{"formula": "cesium rubidium manganese fluoride CsRbMnF6", "sg": "F-43m", "xc": "PBEsol", "a [Å]": 8.691}